{"formula": "Y₃Si₂", "sg": "P4/mbm", "case": "Al(Si) center, 25% Al", "xc": "r2SCAN", "cell length a [Å]": 7.599, "length of lattice vector c [Å]": 4.247, "mean nearest-neighbor distance dNN of the dopant site [Å]": 2.521, "relative change in volume per atom [%]": 2.801}
{"formula": "Hf2Ru6C", "sg": "Fm-3m", "xc": "r2SCAN", "cell length a [Å]": 7.965, "density [g cm⁻³]": 12.82, "average nearest-neighbor distance [Å]": 2.218, "closest atom–atom distance [Å]": 2.047}
{"formula": "Ag₂CaGeSi", "sg": "I4mm", "xc": "PBEsol", "cell length a [Å]": 4.251, "length of lattice vector c [Å]": 10.60, "density [g cm⁻³]": 6.183, "average nearest-neighbor distance [Å]": 2.597, "closest atom–atom distance [Å]": 2.340}
{"formula": "MgYAu2", "sg": "P63/mmc", "xc": "r2SCAN", "cell length a [Å]": 4.636, "length of lattice vector c [Å]": 9.049, "density [g cm⁻³]": 10.00, "average nearest-neighbor distance [Å]": 2.848, "closest atom–atom distance [Å]": 2.786}